DFT results

Task: estimate the PBEsol result for rhombohedral Sr4Pb4S4TeSe3 (R3m, #160).
Answer: mixing enthalpy with respect to R3m SrPbSSe and R3m SrPbSTe 9.376 meV per atom and hole effective mass (harmonic mean over directions) 0.355 mₑ